Calculated properties

CaLa₂MgIr [P4/mmm, #123]; r2SCAN; field gradient Vzz (La) -6.32 ×10²¹ V/m²; field gradient's asymmetry (La) 0.50
C₃₈H₃₄N₆ [P1̄, #2]; r2SCAN+rVV10 shifted to the HSE06 gap; direct absorption at 589 nm 14 per μm
orthorhombic lead zirconium oxide, antisite lead on the zirconium sublattice, defect formation energy minimized over growth conditions; r2SCAN with HSE06 band edges; formation energy with Fermi level at valence band top (charge 0) 0.65 eV
In5Sn [R32]; r2SCAN; energy above hull 69 meV/atom
tricesium monoxide (Cs₃O) [P6₃/mcm, #193]; r2SCAN+rVV10; plasma frequency 1.35 eV; rms Fermi velocity 3.77 ×10⁵ m/s; resistivity times mean free path 108 ×10⁻¹⁶ Ω m²; lowest plasma frequency 0.74 eV; highest plasma frequency 2.09 eV; resistivity times mean free path along best axis 48.0 ×10⁻¹⁶ Ω m²
BaLaAuS₃ [Cmcm, #63]; r2SCAN+SOC; undoped Seebeck coefficient (a, 900 K) -579 μV/K; undoped Seebeck coefficient (b, 900 K) -450 μV/K; undoped Seebeck coefficient (c, 900 K) -315 μV/K
Ag2CdSnSeS3 [Cm]; r2SCAN+rVV10; rms displacement along one axis at 0 K (Ag) 0.061 Å; rms displacement along one axis at 0 K (Cd) 0.050 Å; rms displacement along one axis at 0 K (Sn) 0.041 Å; rms displacement along one axis at 0 K (Se) 0.050 Å; rms displacement along one axis at 0 K (S) 0.057 Å
La₄IrAsTe₂ [P2/m, #10]; r2SCAN+rVV10; field gradient Vzz (Ir) 43.7 ×10²¹ V/m²; field gradient's asymmetry (Ir) 0.34; quadrupole coupling size (Ir) 863 MHz; highest NQR line (Ir) 439 MHz
EuAuSb [P6₃/mmc, #194], Au-197 Moessbauer spectrometry; r2SCAN+rVV10; quadrupole splitting (Au) 3.66 mm/s; field gradient Vzz (Au) 34.5 ×10²¹ V/m²; field gradient's asymmetry (Au) 0.00
MgCo₃FeO₈ [C2/m, #12]; r2SCAN+U; calculated least direct gap 1.43 eV
PtAu₂F₈ [P1̄, #2]; r2SCAN+rVV10; field gradient Vzz (Au) -36.5 ×10²¹ V/m²; field gradient's asymmetry (Au) 0.15; quadrupole coupling size (Au) 483 MHz; highest NQR line (Au) 243 MHz
Ni₃Pd₂Cu [C2/m, #12]; r2SCAN+SOC; orbital moments (spins along [1 0 −0.11], Cu) 0.004 μB; orbital moments (spins along b, Cu) 0.004 μB
LaYCu₂O₂Te₂ [P4mm, #99]; r2SCAN+SOC; undoped Seebeck coefficient (a, 600 K) 676 μV/K; undoped Seebeck coefficient (c, 600 K) -940 μV/K
MgV₂O₄ [I4₁/a, #88], magnesium interstitial migration, ion charge: 2, path: the easiest that leads in all three directions; r2SCAN+U on a learned potential's paths; migration barrier in all three directions 0.46 eV
Mg₂Ir₂Sn [C2/c, #15], Ir-193 Moessbauer spectrometry; r2SCAN; quadrupole splitting (Ir) -3.18 mm/s; field gradient Vzz (Ir) -20.4 ×10²¹ V/m²; field gradient's asymmetry (Ir) 0.26
RbK₂GdTa₂O₈ [P3̄m1, #164]; r2SCAN+SOC; orbital moments (spins along c, Gd) 0.015 μB; orbital moments (spins along a, Gd) 0.016 μB